Calculated properties

According to PBEsol, FePt5Zn4 (P4/mmm, no. 123) has an atomic volume of 13.9 A^3/atom. At the PBEsol level, LiCu3AgZn4 (Imm2) shows a density of electronic states g(E) within roughly 0.4 eV on either side of the Fermi level of 0.267 states/eV per atom and an energy of mixing ΔE_mix (reference states: LiAg4Zn4 and LiCu4Zn4, both in space group I4/mmm) of 17.33 meV per atom. At the HSE06 level, the (11-20) surface of Ba6Pd2Zn (P-31m) (3.9 Å film) shows a density of electronic states g(E) within roughly 0.2 eV on either side of the Fermi level of 0.851 states/eV per atom. According to PBEsol, Ti2VSn (P4/mmm, no. 123) has an enthalpy of formation of -0.27 eV per atom. At the r²SCAN+D3(BJ) level, an isolated sheet of In2Te5(II) (3-layer) shows an EA of 4.00 eV. According to GW (G0W0@r²SCAN), a (0001)-oriented Li3As surface (P6_3/mmc, no. 194) (film 3.9 angstroms in thickness) has a computed lowest direct bandgap of 2.636 eV. At the SCAN+rVV10 level, Cd6Zn2SSe7 (P3m1, no. 156) shows a computed maximum bandgap in the neighbourhood of the Fermi energy of 0.987 eV and a computed occupied-unoccupied gap of 0.987 eV. At the r2SCAN level, a substitutional Re impurity at the Mn site in MnPd3Al4 (P4/mmm, no. 123) (substituted fraction x = 1/4) shows a density of electronic states g(E) within roughly 0.4 eV on either side of the Fermi level of 0.326 states/eV per atom, a spin polarisation in the vicinity of the Fermi level of -9.46 %, a total spin magnetic moment of the cell of 9.751 Bohr magnetons and a largest local spin magnetic moment μ_spin of 3.356 Bohr magnetons.